First-principles data

DFT (r2SCAN) predicts that a Zr<sub>7</sub>O<sub>11</sub>N<sub>2</sub>(-112) slab (space group #1) has a surface energy per unit area of 1.16 J/m².

DFT (r2SCAN) gives Zr4CuO2 (space group Cmcm) a relative spread of the superconducting gap Δ<sub>k</sub> across the Fermi surface in r2SCAN of 86 %, a r2SCAN superconducting coherence length in the clean limit of 216 nm, a defect-free London length λ<sub>L</sub> with the r2SCAN functional of 73 nm, a λ⟨ω²⟩ (r2SCAN) of 334 meV², a r2SCAN logarithmically averaged phonon energy ħω_log of 19.5 meV and a depairing critical current density in the clean limit of 8.8 MA/cm².

r2SCAN's bands fitted to HSE06's (with spin-orbit coupling) predicts that Ba<sub>2</sub>InO<sub>3</sub>F (space group #129) has a band-gap energy of the bands employed, from HSE06 with spin-orbit coupling (SOC) of 3.62 eV.

DFT (r2SCAN) predicts that LuYO<sub>2</sub>(O<sub>2</sub>) (space group #8) (gap: HSE06, wavelength: 589, thickness: 500) has a calculated Kane energy E<sub>P</sub> of the lowest direct interband transition of 0.14 eV.